When a H interstitial defect in AlN (M_tot = 0 μ_B at q = +1, M_tot = 1 μ_B at q = 0, metastable state at q = +1) is calculated with hybrid DFT (HSE06) (remark: one charge is never the lowest (negative U); the carrier changes its orbital on the way; one vibration describes it poorly; from an extrapolated curve; such barriers missed their lab check, and real ones can be far lower), the height of the crossing point above the initial-state minimum in the configuration coordinate diagram, electron capture at q = +1 is 0.20 eV, the ΔEb for e⁻ capture (Marcus), initial charge state +1 is 0.16 eV and the Eb (Marcus), hole capture, q = 0 is 0.06 eV.
When an O vacancy adjacent to a Zr dopant on a Hf site in monoclinic HfO2 (space group P21/c) (at the O site with 3 Hf neighbors (average distance 2.08 Å), spin moment 0 μB in the +2 charge state and 1 μB in the +1 charge state) is calculated with hybrid DFT (HSE06) (remark: the host also self-traps holes; such barriers missed their lab check, and real ones can be far lower), the Eb,p (classical, CC diagram, q = +1 before capture) is 1.37 eV and the Eb (Marcus), hole capture, q = +1 is 1.18 eV.
We ran HISS on W on Hf's site in HfZrO4 (space group Pc) (net spin 2 μB at charge 0 and 3 μB at charge -1) (remark: from an extrapolated curve; such barriers missed their lab check, and real ones can be far lower) and found that its height of the crossing point above the initial-state minimum in the configuration coordinate diagram, electron capture at q = 0 is 0.02 eV and its ΔEb for e⁻ capture (Marcus), initial charge state 0 is 0.02 eV.
We ran HISS on Ir on Ge's site in diamond-cubic Ge (space group Fd-3m) (net spin 1 μB at charge 0 and 0 μB at charge -1) (remark: the spin is unsure; from an extrapolated curve; such barriers missed their lab check, and real ones can be far lower) and found that its Eb,p (classical, CC diagram, q = -1 before capture) is 0.25 eV.
We ran HISS on a Fe dopant on an In site in bixbyite In2O3 (In site with 6 O ligands, mean bond length 2.18 Å, net spin moment 3 μB when the charge is +2 and 4 μB when it is +1, metastable geometry at charge +1) (remark: a lower electronic state was found; from an extrapolated curve; such barriers missed their lab check, and real ones can be far lower) and found that its height of the crossing point above the initial-state minimum in the configuration coordinate diagram, electron capture at q = +2 is 1.02 eV.
We ran hybrid DFT (HSE06) on a C interstitial defect in beta-Ga2O3 (space group C2/m) (M_tot = 0 μ_B at q = 0, M_tot = 1 μ_B at q = -1, metastable state at q = 0) (remark: a lower electronic state was found; one vibration describes it poorly; the host also self-traps holes; such barriers missed their lab check, and real ones can be far lower) and found that its Eb,p (classical, CC diagram, q = -1 before capture) is 1.62 eV.
When Ga on As's site in CuAu-I ordered InGaAs2 (space group P-4m2) (net spin 0 μB at charge 0 and 1 μB at charge -1) is calculated with DFT (r2SCAN) (remark: one charge would lose its carrier to a band; from an extrapolated curve; such barriers missed their lab check, and real ones can be far lower), the Eb,p (classical, CC diagram, q = -1 before capture) is 0.13 eV.
We ran DFT (r2SCAN) on Rh on Zr's site in monoclinic ZrO2 (space group P21/c) (net spin 1 μB at charge -2 and 0 μB at charge -3) (remark: one charge is never the lowest (negative U); the host also self-traps holes; from an extrapolated curve; such barriers missed their lab check, and real ones can be far lower) and found that its Eb,p (classical, CC diagram, q = -3 before capture) is 1.81 eV.
We ran DD-r2SCAN on a C vacancy in 4H-SiC (space group P63mc) (k configuration on the C sublattice, M(q = +2) = 0 μ_B, M(q = +1) = 1 μ_B) (remark: the carrier changes its orbital on the way; from an extrapolated curve; such barriers missed their lab check, and real ones can be far lower) and found that its height of the crossing point above the initial-state minimum in the configuration coordinate diagram, electron capture at q = +2 is 0.65 eV.
When interstitial H in beta-Si3N4 (space group P63/m) (net spin 1 μB at charge 0 and 0 μB at charge -1, in a metastable form at charge -1) is calculated with hybrid DFT (HSE06) (remark: one charge is never the lowest (negative U); one vibration describes it poorly; from an extrapolated curve; such barriers missed their lab check, and real ones can be far lower), the Eb,p (classical, CC diagram, q = -1 before capture) is 0.24 eV.
We ran DD-r2SCAN on P on O's site in α-Al2O3 (space group R-3c) (net spin 0 μB at charge +3 and 1 μB at charge +2, in a metastable form at charge +2) (remark: it has rearranged away from the named sites; one charge is never the lowest (negative U); one vibration describes it poorly; from an extrapolated curve; such barriers missed their lab check, and real ones can be far lower) and found that its height of the crossing point above the initial-state minimum in the configuration coordinate diagram, electron capture at q = +3 is 2.16 eV.
We ran DD-r2SCAN on Rh on Ga's site in wurtzite GaN (space group P63mc) (net spin 1 μB at charge +1 and 2 μB at charge 0) (remark: from an extrapolated curve; such barriers missed their lab check, and real ones can be far lower) and found that its height of the crossing point above the initial-state minimum in the configuration coordinate diagram, electron capture at q = +1 is 0.86 eV and its Eb,p (classical, CC diagram, q = 0 before capture) is 0.45 eV.